Simulation summary

- GaN (gallium(III) nitride), palladium replacing gallium, charge 0, spin 3/2, about C3v symmetry, nucleus: N with 4 Ga at 1.94 to 1.95 Å, 4.92 Å from the atom with the most spin, mean of 6 alike: HSE06 isotropic part of the nitrogen-14 hyperfine tensor 1.05 MHz, axial part b of the ¹⁴N hyperfine interaction (A∥ = a_iso + 2b) 0.32 MHz, ¹⁴N quadrupole coupling constant e²qQ/h -0.10 MHz, ηQ 0.51, site spin magnetisation (Voronoi-cell integration) 0.016 electrons, PAW-sphere s spin population of the atom 0.001 electrons